With MVS, we obtain for AsScSeZn in R3m, #160 a mean electron mass of 1.03 m_e.

Calculations on Be2CdZnSe4 in R3m with r²SCAN yield a mean electron mass of 0.18 m_e.

With WC, we obtain for As2Ba3Cd3H3Sb in R3, #146 a mean electron mass of 0.12 m_e.

With PBEsol, we obtain for O6SnSr2Zr in Pm, #6 a mean electron mass of 0.52 m_e.